Calculated properties

## gas-phase reaction Si(NHtBu)(NMe2)3 → Si(NH2)(NMe2)3 + Me2C=CH2
transition-state theory on ωB97M(2)//PBE0-D3(BJ) results
remark: not checked against measurements
log10 of the high-pressure rate constant in s⁻¹ (200 °C): -19.6
log10 of the high-pressure rate constant in s⁻¹ (300 °C): -13.8
log10 of the high-pressure rate constant in s⁻¹ (400 °C): -9.8

## gas-phase reaction Hf(tBu)Cl3 → HfHCl3 + Me2C=CH2
transition-state theory on ωB97M-V//PBE0-D3(BJ) results
remark: not checked against measurements
log10 of the high-pressure rate constant in s⁻¹ (200 °C): -1.2
log10 of the high-pressure rate constant in s⁻¹ (300 °C): 1.4
log10 of the high-pressure rate constant in s⁻¹ (400 °C): 3.2

## the gas-phase reaction S(OMe)2 → SH(OMe) + HCHO
transition-state theory on r2SCAN-D4//PBE0-D3(BJ) results
remark: not checked against measurements
log10 of the high-pressure rate constant in s⁻¹ (200 °C): -19.4
log10 of the high-pressure rate constant in s⁻¹ (300 °C): -13.7
log10 of the high-pressure rate constant in s⁻¹ (400 °C): -9.7

## gas-phase reaction W(OiPr)6 → W(OH)(OiPr)5 + propene
transition-state theory on ωB97M-V//PBE0-D3(BJ) results
remark: not checked against measurements
log10 of the high-pressure rate constant in s⁻¹ (200 °C): -11.4
log10 of the high-pressure rate constant in s⁻¹ (300 °C): -6.9
log10 of the high-pressure rate constant in s⁻¹ (400 °C): -3.7

## gas-phase reaction Si(NEt2)4 → Si(NHEt)(NEt2)3 + C2H4
transition-state theory on PBE0-D3(BJ) results
remark: not checked against measurements
log10 of the high-pressure rate constant in s⁻¹ (200 °C): -17.9
log10 of the high-pressure rate constant in s⁻¹ (300 °C): -12.3
log10 of the high-pressure rate constant in s⁻¹ (400 °C): -8.4

## gas-phase reaction TaO(OiPr)3 → Ta(O)H(OiPr)2 + Me2CO
transition-state theory on ωB97M(2)//PBE0-D3(BJ) results
remark: not checked against measurements; the saddle lies below the separated products
log10 of the high-pressure rate constant in s⁻¹ (200 °C): -6.4
log10 of the high-pressure rate constant in s⁻¹ (300 °C): -2.8
log10 of the high-pressure rate constant in s⁻¹ (400 °C): -0.3

## gas-phase reaction Pb(NEtMe)4 → Pb(NHMe)(NEtMe)3 + C2H4
transition-state theory on r2SCAN-D4//PBE0-D3(BJ) results
remark: not checked against measurements
log10 of the high-pressure rate constant in s⁻¹ (200 °C): -10.0
log10 of the high-pressure rate constant in s⁻¹ (300 °C): -5.9
log10 of the high-pressure rate constant in s⁻¹ (400 °C): -3.0

## gas-phase reaction Ti(OMe)3(OtBu) → Ti(OH)(OMe)3 + Me2C=CH2
transition-state theory on CCSD(T)//PBE0-D3(BJ) results
remark: not checked against measurements
log10 of the high-pressure rate constant in s⁻¹ (200 °C): -12.3
log10 of the high-pressure rate constant in s⁻¹ (300 °C): -7.7
log10 of the high-pressure rate constant in s⁻¹ (400 °C): -4.5

## gas-phase reaction GaH2(hmds) → GaH + SiMe3(NHSiMe3), hmds: bis(trimethylsilyl)amido
transition-state theory on CCSD(T)//PBE0-D3(BJ) results
remark: not checked against measurements
log10 of the high-pressure rate constant in s⁻¹ (200 °C): -13.3
log10 of the high-pressure rate constant in s⁻¹ (300 °C): -8.7
log10 of the high-pressure rate constant in s⁻¹ (400 °C): -5.4

## gas-phase reaction SiH3(NC4H8) → SiH2 + pyrrolidine, NC4H8: pyrrolidino
transition-state theory on ωB97M-V//PBE0-D3(BJ) results
remark: not checked against measurements
log10 of the high-pressure rate constant in s⁻¹ (200 °C): -17.4
log10 of the high-pressure rate constant in s⁻¹ (300 °C): -11.9
log10 of the high-pressure rate constant in s⁻¹ (400 °C): -8.1

## the gas-phase reaction GeH3(hmds) → GeH2 + SiMe3(NHSiMe3), hmds: bis(trimethylsilyl)amido
transition-state theory on CCSD(T)//PBE0-D3(BJ) results
remark: not checked against measurements
log10 of the high-pressure rate constant in s⁻¹ (200 °C): -11.8
log10 of the high-pressure rate constant in s⁻¹ (300 °C): -7.4
log10 of the high-pressure rate constant in s⁻¹ (400 °C): -4.3

## gas-phase reaction PH2(iBu) → PH + isobutane
transition-state theory on ωB97M-V//PBE0-D3(BJ) results
remark: not checked against measurements; the program warned about an electronic state; the products need a change of spin
log10 of the high-pressure rate constant in s⁻¹ (200 °C): -14.7
log10 of the high-pressure rate constant in s⁻¹ (300 °C): -9.8
log10 of the high-pressure rate constant in s⁻¹ (400 °C): -6.3

## gas-phase reaction AlMe2(NMe2) → AlHMe2 + MeN=CH2
transition-state theory on r2SCAN-D4//PBE0-D3(BJ) results
remark: not checked against measurements; the saddle lies below the separated products
log10 of the high-pressure rate constant in s⁻¹ (200 °C): -3.3
log10 of the high-pressure rate constant in s⁻¹ (300 °C): -0.3
log10 of the high-pressure rate constant in s⁻¹ (400 °C): 1.8

## gas-phase reaction Sn(iPr)(NMe2)3 → SnH(NMe2)3 + propene
transition-state theory on PBE0-D3(BJ) results
remark: not checked against measurements
log10 of the high-pressure rate constant in s⁻¹ (200 °C): -19.4
log10 of the high-pressure rate constant in s⁻¹ (300 °C): -13.6
log10 of the high-pressure rate constant in s⁻¹ (400 °C): -9.5

## gas-phase reaction Ge(NHMe)4 → GeH(NHMe)3 + HN=CH2
transition-state theory on CCSD(T)//PBE0-D3(BJ) results
remark: not checked against measurements
log10 of the high-pressure rate constant in s⁻¹ (200 °C): -22.0
log10 of the high-pressure rate constant in s⁻¹ (300 °C): -15.9
log10 of the high-pressure rate constant in s⁻¹ (400 °C): -11.6

## gas-phase reaction BH2(OSiMe3) → BH + SiMe3(OH)
transition-state theory on ωB97M(2)//PBE0-D3(BJ) results
remark: not checked against measurements; the saddle lies below the separated products
log10 of the high-pressure rate constant in s⁻¹ (200 °C): -37.3
log10 of the high-pressure rate constant in s⁻¹ (300 °C): -28.3
log10 of the high-pressure rate constant in s⁻¹ (400 °C): -22.0

## gas-phase reaction SiH3(CH2SiMe3) → SiH2 + SiMe4
transition-state theory on ωB97M(2)//PBE0-D3(BJ) results
remark: not checked against measurements
log10 of the high-pressure rate constant in s⁻¹ (200 °C): -19.6
log10 of the high-pressure rate constant in s⁻¹ (300 °C): -13.8
log10 of the high-pressure rate constant in s⁻¹ (400 °C): -9.8

## gas-phase reaction Hf(NMe2)(OMe)3 → HfH(OMe)3 + MeN=CH2
transition-state theory on CCSD(T)//PBE0-D3(BJ) results
remark: not checked against measurements; the saddle lies below the separated products
log10 of the high-pressure rate constant in s⁻¹ (200 °C): -7.7
log10 of the high-pressure rate constant in s⁻¹ (300 °C): -4.2
log10 of the high-pressure rate constant in s⁻¹ (400 °C): -1.7

## gas-phase reaction Si(NHMe)4 → SiH(NHMe)3 + HN=CH2
transition-state theory on ωB97M(2)//PBE0-D3(BJ) results
remark: not checked against measurements
log10 of the high-pressure rate constant in s⁻¹ (200 °C): -24.1
log10 of the high-pressure rate constant in s⁻¹ (300 °C): -17.6
log10 of the high-pressure rate constant in s⁻¹ (400 °C): -13.0

## gas-phase reaction HfEt4 → HfHEt3 + C2H4
transition-state theory on PBE0-D3(BJ) results
remark: not checked against measurements; the saddle lies below the separated products
log10 of the high-pressure rate constant in s⁻¹ (200 °C): -2.0
log10 of the high-pressure rate constant in s⁻¹ (300 °C): 0.5
log10 of the high-pressure rate constant in s⁻¹ (400 °C): 2.3

## the gas-phase reaction Si(vinyl)Cl3 → SiHCl3 + C2H2
transition-state theory on ωB97M-V//PBE0-D3(BJ) results
remark: not checked against measurements
log10 of the high-pressure rate constant in s⁻¹ (200 °C): -28.7
log10 of the high-pressure rate constant in s⁻¹ (300 °C): -21.4
log10 of the high-pressure rate constant in s⁻¹ (400 °C): -16.2

## gas-phase reaction Be(OMe)2 → BeH(OMe) + HCHO
transition-state theory on PBE0-D3(BJ) results
remark: not checked against measurements; the saddle lies below the separated products
log10 of the high-pressure rate constant in s⁻¹ (200 °C): -12.9
log10 of the high-pressure rate constant in s⁻¹ (300 °C): -8.4
log10 of the high-pressure rate constant in s⁻¹ (400 °C): -5.2

## gas-phase reaction HfEt(NMe2)3 → HfH(NMe2)3 + C2H4
transition-state theory on PBE0-D3(BJ) results
remark: not checked against measurements
log10 of the high-pressure rate constant in s⁻¹ (200 °C): -3.9
log10 of the high-pressure rate constant in s⁻¹ (300 °C): -1.0
log10 of the high-pressure rate constant in s⁻¹ (400 °C): 1.1

## gas-phase reaction Ti(NHMe)(OMe)3 → TiH(OMe)3 + HN=CH2
transition-state theory on CCSD(T)//PBE0-D3(BJ) results
remark: not checked against measurements; the saddle lies below the separated products
log10 of the high-pressure rate constant in s⁻¹ (200 °C): -8.9
log10 of the high-pressure rate constant in s⁻¹ (300 °C): -5.2
log10 of the high-pressure rate constant in s⁻¹ (400 °C): -2.5